First-principles data

We ran r²SCAN+rVV10 on Hg3SbI3 [Pm, monoclinic] and found that its mean electron mass is 0.12 m_e.
We ran DFT (r2SCAN) on AcSr2NaO4 [P2/m, monoclinic] and found that its mean electron mass is 0.62 m_e.
When C7H11ClN2O2S [P-1, triclinic] is calculated with r²SCAN+rVV10, the mean electron mass is 21.00 m_e.
When Re2CrO8 [C2/m, monoclinic] is calculated with r²SCAN+U+rVV10, the mean electron mass is 1.00 m_e.
When MoNaKBr6 [P-31c, trigonal] is calculated with r²SCAN+U+rVV10, the mean electron mass is 1.70 m_e.
We ran r²SCAN+rVV10 on MoO2(HPO4)·H2O [P21/m, monoclinic] and found that its mean electron mass is 2.90 m_e.
We ran r²SCAN+rVV10 on KTl2GaCl6 [P-3m1] and found that its mean electron mass is 0.78 m_e.
We ran DFT (r2SCAN) on GaBaF5 [P21, monoclinic] and found that its mean electron mass is 0.56 m_e.
When CH7NO [Pbca, orthorhombic] is calculated with r²SCAN+rVV10, the mean electron mass is 0.87 m_e.
When Al4GaCuSe8 [P-42m, tetragonal] is calculated with DFT (r2SCAN), the mean electron mass is 0.33 m_e.
When C32H36N2 [P-1, triclinic] is calculated with r²SCAN+rVV10, the mean electron mass is 2.30 m_e.
When Na3Mg2SbSe6 [C2/m] is calculated with DFT (r2SCAN), the mean electron mass is 0.83 m_e.
When Rb3B12H12Cl [R-3m, rhombohedral] is calculated with DFT (r2SCAN), the mean electron mass is 0.46 m_e.
When C32H34B2N4O4 [P-1, triclinic] is calculated with r²SCAN+rVV10, the mean electron mass is 2.40 m_e.
We ran r²SCAN+rVV10 on Bi3Ba6P [P21/c, monoclinic] and found that its mean electron mass is 0.21 m_e.
We ran r²SCAN+rVV10 on Sr3O5H4 [P-3m1, trigonal] and found that its mean electron mass is 0.49 m_e.